freestanding (-111)-oriented monoclinic HfO2 (P21/c) thin film with a thickness of 5 cation layers, 1 HF adsorbed on each surface per 44 Å² cell; one-shot HSE06 on r2SCAN+rVV10 orbitals and geometries (remark: not checked against measurements); surface formation energy (mean of both faces, relative to the crystal and free HF at 0 K): 0.44 J/m2; energy with respect to the bulk monoclinic (P21/c) phase and isolated HF at 0 K: 120.3 meV per cation; adsorption energy per HF relative to the bare film (negative if favorable): -1.870 eV
freestanding (100)-oriented monoclinic Hf0.5Zr0.5O2 (P21/c) thin film with a thickness of 6 cation layers, alternating Hf and Zr planes, 4 H2O adsorbed per 27 Å² cell on each surface; r2SCAN on r2SCAN+rVV10 geometries (remark: the same calculation in r2SCAN+rVV10 missed its lab check); surface formation energy (mean of both faces, relative to the crystal and free H2O at 0 K): -0.87 J/m2; adsorption energy per H2O relative to the bare film (negative if favorable): -1.158 eV
a free-standing (011) film of 12 cation layers cut from monoclinic (P21/c) ZrO2, bare; LDA on r2SCAN+rVV10 geometries (remark: not checked against measurements); surface formation energy (mean of both faces): 1.69 J/m2; E_rel (reference: bulk monoclinic P21/c): 333.6 meV per cation; absolute difference in E_vac between the top and bottom surfaces: 0.00 eV